Simulation summary

the gas-phase reaction Ir(dmp)3 → Ir(dmp)2 + dmp, dmp: 3-dimethylaminopropyl
functional: a collision-limit estimate on r²SCAN-D4//PBE0-D3(BJ)
remark: not checked against measurements
log10 k∞ (s⁻¹), upper bound, 200 °C: -6.1
log10 k∞ (s⁻¹), upper bound, 300 °C: -1.1
log10 k∞ (s⁻¹), upper bound, 400 °C: 2.5

helium–xenon neutral-atom pair in isolation, zero of energy at infinitely separated atoms, lowest electronic state obtained
functional: scalar-relativistic Hartree-Fock
remark: the same calculation in r2SCAN missed its lab check on noble gases' repulsion below 80 eV
pair interaction energy at an interatomic distance of 0.1 Å: 7223.2 eV
pair interaction energy at an interatomic distance of 0.125 Å: 5006.1 eV
pair interaction energy at an interatomic distance of 0.15 Å: 3672.1 eV
pair interaction energy at an interatomic distance of 0.2 Å: 2200.5 eV
pair interaction energy at an interatomic distance of 0.25 Å: 1416.3 eV
pair interaction energy at an interatomic distance of 0.3 Å: 949.6 eV

m-HfO2, vacancy–N complex (V_O–N_O), lowest-energy state along the hop path
functional: HSE06
remark: a rival form or path lies close; not checked against measurements
ΔV_rel (q = +1, EF = EV): 0.5 Å^3
V_rel (q = +1, EF = CBM): 0.6 Å^3

InGaZnO4 with an amorphous structure, In atom (bonded to 5 O; 2.48 Å from the defect) at interstitial H (charge +1; as a hydroxyl; nearest metals Zn at 2.3 Å, In at 2.5 Å, In at 2.6 Å, Ga at 2.8 Å and Zn at 3.0 Å)
functional: LAK on r²SCAN geometries
remark: such values missed their lab check, which had only other elements; a learned potential made the glass
¹¹⁵In nuclear quadrupole coupling constant (C_Q): 272 MHz

SrPd2Bi2 in P4/nmm, r2SCAN structure
functional: HSE06
remark: without dispersion, so weakly bound layers or chains may lie too far apart
(ρ₀λ)_a, constant mean free path: 15.0 ×10⁻¹⁶ Ω m²
ρλ along the c axis at constant λ: 54.7 ×10⁻¹⁶ Ω m²
ratio λ/⟨σ⟩ of mean free path to direction-averaged conductivity (constant λ): 19.8 ×10⁻¹⁶ Ω m²

a-Si3N4 with 4.3 NH2/nm² and 4.3 NH/nm², reaction [C4H10N]H* + Ru(EtCp)2 → [C4H10N]Ru(EtCp)* + EtCpH (Ru(EtCp)2 = bis(ethylcyclopentadienyl)ruthenium) at a full inhibitor layer of butylamine (bound by BuNH2 → C4H11N*; 1.7 per nm²), less one molecule per cell,, surface cell area 1.16 nm², p = 10 Pa
functional: transition-state theory on HSE06-D3(BJ)//r²SCAN+rVV10
remark: not checked against measurements; from a constrained structure, not a true saddle; its edge-sharing tetrahedra may be unusually reactive; one patch of a glass that a learned potential made; the slab has a lower form; with estimated vibrations
log k (base 10, k in s⁻¹) for the surface reaction from the adsorbed state at 250 °C: -34.6

bare W(110), etch step O2(g) → 2 O (each on 3 W) (O2 breaking its O-O bond), 1.13 nm² cell
functional: rev-vdW-DF2//r²SCAN+rVV10
remark: not checked against measurements
adsorption energy before reaction (negative if bound): -1.60 eV
energy of reaction, separated reactants to product: -8.55 eV

zincblende GaAs in F-43m, no. 216, Pt replacing Ga (Pt_Ga), charge state -1, free-carrier scattering neglected, defect concentration 1 × 10²⁰ cm⁻³
functional: HSE06 (partly with r²SCAN force constants) + T-matrix and Boltzmann transport
remark: the same calculation in r2SCAN missed its lab check on dopants that give free carriers; the defect's scattering is probably a little low; rough, as its electronic state depends on the k-points; the force constants are rough
lattice thermal conductivity suppression (1 − κL/κL,0) at room temperature: 58 %
extra thermal resistivity at room temperature: 30 m K/kW

a-SiO2 slab with 4.1 surface OH per nm², reaction O-[C5H13O2Si]* + HfCl4 → O-HfCl3* + [C5H13O2Si]Cl at a full inhibitor layer of trimethoxy(propyl)silane (bound by Si(nPr)(OMe)3 + H* → SiC5H13O2* + CH4O; 2.8 per nm²), less one molecule per cell,, surface cell area 1.45 nm², p = 10 Pa
functional: transition-state theory on optB88-vdW//r²SCAN+rVV10
remark: not checked against measurements; an unconfirmed saddle; one patch of a glass that a learned potential made; the slab has a lower form; with estimated vibrations
log k (base 10, k in s⁻¹) for the surface reaction from the adsorbed state at 250 °C: -8.1

gas-phase dissociative electron attachment e⁻ + TeH(OSiMe3) → TeH⁻ + OSiMe3
functional: ωB97M-V//ωB97X-D3(BJ)
remark: not checked against measurements
thermochemical threshold at 0 K: 0.61 eV

gaseous CFCl⁻, doublet, anion of: chlorofluoromethylene
functional: ωB97X-D3(BJ)
C–F interatomic distance: 1.397 Å
C–Cl interatomic distance: 1.971 Å
Cl-C-F bond angle: 102 deg

gas-phase DEA reaction SOF2 + e⁻ → SOF + F⁻
functional: r²SCAN-D4//ωB97X-D3(BJ)
remark: not checked against measurements
thermochemical threshold at 0 K: 0.68 eV

ferroelectric Pca21-phase Hf0.5Zr0.5O2 with uncompensated V_O (6.25% of O sites), zero stress, one Hf16Zr16O60 special quasirandom structure (SQS)
functional: PBEsol
remark: not checked against measurements
mean static relative permittivity at constant strain: 24.1
average ion-clamped dielectric constant ε∞: 6.36
εaa(0) at fixed strain, a being the long axis: 21.9
static dielectric tensor component ε22 at constant strain: 26.3
ε33^S (static, polar axis c): 24.1

second transition state in the aqueous cleavage of the Ge-Ge bond of Ge(GeH3)(OH)2-GeH3 (a cluster model of germanium) by OH⁻ with N(CH3)4⁺, 3 further explicit waters, etchant at 1 mol/L, its parts already together, associative path; at this point: Ge-Ge breaks
functional: B3LYP-D4/C-PCM
length of the Ge–Ge bond to the leaving group: 3.333 Å
magnitude of the imaginary vibrational frequency: 36 cm-1

surface reaction Al(Me-amd)I(ads) → Al(Me-amd)(ads) + I(ads) on Al3Sc(111) with mixed Al/Sc termination, Me-amd: N,N'-dimethylacetamidinate
functional: r²SCAN+rVV10//rev-vdW-DF2
remark: this method puts whole depositions too far uphill
reaction energy E_rxn, non-interacting separate adsorbates: -0.04 eV

gaseous SnF2Cl2, name: dichlorodifluorotin
functional: r²SCAN-D4//ωB97X-D3(BJ)
remark: not checked against measurements
IP_vert: 12.11 eV
ionization energy (adiabatic): 11.67 eV
vertical electron affinity: 1.34 eV
adiabatic electron affinity EA_ad: 2.67 eV
anion VDE: 3.81 eV